C$_{15}$H$_{18}$Cl$_2$O in C2 was studied in r2SCAN+rVV10, where its average atomic basin volume of carbon from Bader analysis equals 9.5 Å3, its average atomic basin volume of hydrogen from Bader analysis equals 6.7 Å3, its average atomic basin volume of oxygen from Bader analysis equals 13.1 Å3 and its average atomic basin volume of chlorine from Bader analysis equals 29.9 Å3.

Within r²SCAN, YPd2Zn3 in P6/mmm is found to have an average atomic basin volume of yttrium from Bader analysis of 16.1 Å3, an average atomic basin volume of palladium from Bader analysis of 19.6 Å3 and an average atomic basin volume of zinc from Bader analysis of 15.4 Å3.

Within r²SCAN, Mg$_2$Pd$_5$As (magnesium palladium arsenide) in Pbam is found to have an average atomic basin volume of magnesium from Bader analysis of 5.3 Å3, an average atomic basin volume of palladium from Bader analysis of 18.9 Å3 and an average atomic basin volume of arsenic from Bader analysis of 15.9 Å3.

the Sc-Cr-Ir-Ga compound ScCrIr$_4$Ga$_2$ in P4/mmm was studied in r²SCAN, where its average atomic basin volume of scandium from Bader analysis equals 9.0 Å3, its average atomic basin volume of chromium from Bader analysis equals 8.9 Å3, its average atomic basin volume of iridium from Bader analysis equals 19.0 Å3 and its average atomic basin volume of gallium from Bader analysis equals 10.8 Å3.

the Y-Ir-Cu compound Y$_4$Ir$_2$Cu in R$\bar{3}$m was studied in r²SCAN, where its average atomic basin volume of yttrium from Bader analysis equals 16.4 Å3, its average atomic basin volume of iridium from Bader analysis equals 36.4 Å3 and its average atomic basin volume of copper from Bader analysis equals 20.2 Å3.

the Ti-Ga-Al compound Ti$_3$Ga$_2$Al in C2/c was studied in r²SCAN, where its average atomic basin volume of titanium from Bader analysis equals 12.3 Å3, its average atomic basin volume of gallium from Bader analysis equals 20.1 Å3 and its average atomic basin volume of aluminum from Bader analysis equals 17.9 Å3.

Within r2SCAN+U, MgV2O4 in P1 is found to have an average atomic basin volume of magnesium from Bader analysis of 4.6 Å3, an average atomic basin volume of vanadium from Bader analysis of 8.5 Å3 and an average atomic basin volume of oxygen from Bader analysis of 13.2 Å3.

RbCaMnCl$_5$ (rubidium calcium manganese chloride) in C2/c was studied in r2SCAN+U+rVV10, where its average atomic basin volume of rubidium from Bader analysis equals 28.8 Å3, its average atomic basin volume of calcium from Bader analysis equals 13.1 Å3, its average atomic basin volume of manganese from Bader analysis equals 14.3 Å3 and its average atomic basin volume of chlorine from Bader analysis equals 36.2 Å3.

the Ru-Rh-Ga compound Ru$_5$RhGa$_6$ in Immm was studied in r²SCAN, where its average atomic basin volume of ruthenium from Bader analysis equals 16.2 Å3, its average atomic basin volume of rhodium from Bader analysis equals 16.2 Å3 and its average atomic basin volume of gallium from Bader analysis equals 10.8 Å3.

Within r2SCAN+rVV10, SrNa$_2$I$_2$Br$_2$ in C2/m is found to have an average atomic basin volume of sodium from Bader analysis of 10.1 Å3, an average atomic basin volume of strontium from Bader analysis of 20.2 Å3, an average atomic basin volume of iodine from Bader analysis of 55.8 Å3 and an average atomic basin volume of bromine from Bader analysis of 44.9 Å3.

Within r²SCAN, Ti3Nb in Pmmn is found to have an average atomic basin volume of titanium from Bader analysis of 14.3 Å3 and an average atomic basin volume of niobium from Bader analysis of 26.7 Å3.

Tl$_2$In$_2$SnI$_6$ (thallium indium tin iodide) in C2/m was studied in r2SCAN+rVV10, where its average atomic basin volume of thallium from Bader analysis equals 33.3 Å3, its average atomic basin volume of indium from Bader analysis equals 32.0 Å3, its average atomic basin volume of tin from Bader analysis equals 25.6 Å3 and its average atomic basin volume of iodine from Bader analysis equals 50.2 Å3.

Pd$_2$HfSb (palladium hafnium antimonide) in P4/mmm was studied in r²SCAN, where its average atomic basin volume of palladium from Bader analysis equals 19.4 Å3, its average atomic basin volume of hafnium from Bader analysis equals 13.3 Å3 and its average atomic basin volume of antimony from Bader analysis equals 22.4 Å3.

ScHfZr14 in Amm2 was studied in r²SCAN, where its average atomic basin volume of scandium from Bader analysis equals 14.3 Å3, its average atomic basin volume of hafnium from Bader analysis equals 24.1 Å3 and its average atomic basin volume of zirconium from Bader analysis equals 23.9 Å3.

Within r²SCAN, TiFeP (titanium iron phosphide) in P2$_1$/m is found to have an average atomic basin volume of titanium from Bader analysis of 9.4 Å3, an average atomic basin volume of iron from Bader analysis of 11.4 Å3 and an average atomic basin volume of phosphorus from Bader analysis of 16.8 Å3.

Rb$_3$Cu$_2$Cl$_7$ (rubidium copper chloride) in Ccce was studied in r2SCAN+U+rVV10, where its average atomic basin volume of rubidium from Bader analysis equals 27.1 Å3, its average atomic basin volume of copper from Bader analysis equals 10.8 Å3 and its average atomic basin volume of chlorine from Bader analysis equals 29.1 Å3.

manganese thiophosphate in P$\bar{3}$1m was studied in r2SCAN+rVV10, where its average atomic basin volume of manganese from Bader analysis equals 11.6 Å3, its average atomic basin volume of phosphorus from Bader analysis equals 10.8 Å3 and its average atomic basin volume of sulfur from Bader analysis equals 26.6 Å3.

the Li-Ca-Rh compound LiCa$_2$Rh$_3$ in R$\bar{3}$m was studied in r²SCAN, where its average atomic basin volume of lithium from Bader analysis equals 3.3 Å3, its average atomic basin volume of calcium from Bader analysis equals 13.6 Å3 and its average atomic basin volume of rhodium from Bader analysis equals 25.6 Å3.

Within r²SCAN, Sr2CaAl9 in R-3m is found to have an average atomic basin volume of strontium from Bader analysis of 19.3 Å3, an average atomic basin volume of calcium from Bader analysis of 15.3 Å3 and an average atomic basin volume of aluminum from Bader analysis of 22.7 Å3.

Rb$_3$AgF$_6$ (rubidium silver fluoride) in P2$_1$/c was studied in r²SCAN, where its average atomic basin volume of rubidium from Bader analysis equals 26.4 Å3, its average atomic basin volume of silver from Bader analysis equals 12.5 Å3 and its average atomic basin volume of fluorine from Bader analysis equals 17.2 Å3.

Within r²SCAN, Ba$_3$Ir$_2$O$_9$ (barium iridium oxide) in R$\bar{3}$c is found to have an average atomic basin volume of barium from Bader analysis of 22.4 Å3, an average atomic basin volume of iridium from Bader analysis of 10.7 Å3 and an average atomic basin volume of oxygen from Bader analysis of 12.8 Å3.

CuBi$_2$SbSe$_5$ in Cmc2$_1$ was studied in r2SCAN+rVV10, where its average atomic basin volume of bismuth from Bader analysis equals 25.4 Å3, its average atomic basin volume of copper from Bader analysis equals 14.7 Å3, its average atomic basin volume of antimony from Bader analysis equals 22.3 Å3 and its average atomic basin volume of selenium from Bader analysis equals 29.0 Å3.

Within r²SCAN, Sn$_2$AlGa$_2$RhSc$_3$ in Amm2 is found to have an average atomic basin volume of scandium from Bader analysis of 12.3 Å3, an average atomic basin volume of rhodium from Bader analysis of 25.8 Å3, an average atomic basin volume of gallium from Bader analysis of 18.4 Å3, an average atomic basin volume of aluminum from Bader analysis of 10.4 Å3 and an average atomic basin volume of tin from Bader analysis of 32.3 Å3.

the V-Ni-Ga compound V$_3$Ni$_6$Ga in P2$_1$/m was studied in r²SCAN, where its average atomic basin volume of vanadium from Bader analysis equals 9.9 Å3, its average atomic basin volume of nickel from Bader analysis equals 12.2 Å3 and its average atomic basin volume of gallium from Bader analysis equals 11.6 Å3.

Within r²SCAN, ordered Cd$_{0.5}$Zn$_{0.5}$Se$_{0.5}$S$_{0.5}$ in R3m is found to have an average atomic basin volume of cadmium from Bader analysis of 20.7 Å3, an average atomic basin volume of zinc from Bader analysis of 14.7 Å3, an average atomic basin volume of selenium from Bader analysis of 31.0 Å3 and an average atomic basin volume of sulfur from Bader analysis of 29.5 Å3.

the Mn-Ni-Zn compound Mn$_2$Ni$_9$Zn in P4/mmm was studied in r²SCAN, where its average atomic basin volume of manganese from Bader analysis equals 10.0 Å3, its average atomic basin volume of nickel from Bader analysis equals 11.4 Å3 and its average atomic basin volume of zinc from Bader analysis equals 10.4 Å3.

MgZnIn14 in P4/mmm was studied in r²SCAN, where its average atomic basin volume of magnesium from Bader analysis equals 8.6 Å3, its average atomic basin volume of zinc from Bader analysis equals 20.3 Å3 and its average atomic basin volume of indium from Bader analysis equals 26.6 Å3.

Within r²SCAN, Cu$_2$Cr$_3$TiSe$_8$ (copper chromium titanium selenide) in R$\bar{3}$m is found to have an average atomic basin volume of copper from Bader analysis of 14.8 Å3, an average atomic basin volume of chromium from Bader analysis of 10.7 Å3, an average atomic basin volume of titanium from Bader analysis of 9.7 Å3 and an average atomic basin volume of selenium from Bader analysis of 26.5 Å3.

Ca$_4$MnN$_4$ (calcium manganese nitride) in P$\bar{1}$ was studied in r²SCAN, where its average atomic basin volume of calcium from Bader analysis equals 13.1 Å3, its average atomic basin volume of manganese from Bader analysis equals 9.9 Å3 and its average atomic basin volume of nitrogen from Bader analysis equals 18.0 Å3.

Within r²SCAN, Y2Mg3Al2 in Cmmm is found to have an average atomic basin volume of yttrium from Bader analysis of 19.3 Å3, an average atomic basin volume of magnesium from Bader analysis of 23.9 Å3 and an average atomic basin volume of aluminum from Bader analysis of 28.4 Å3.

Within r²SCAN, the Ta-Mo compound Ta$_3$Mo$_2$ in I4/mmm is found to have an average atomic basin volume of tantalum from Bader analysis of 16.3 Å3 and an average atomic basin volume of molybdenum from Bader analysis of 17.8 Å3.

the Y-Mg-Zn compound YMgZn in Pnma was studied in r²SCAN, where its average atomic basin volume of yttrium from Bader analysis equals 18.5 Å3, its average atomic basin volume of magnesium from Bader analysis equals 11.5 Å3 and its average atomic basin volume of zinc from Bader analysis equals 36.6 Å3.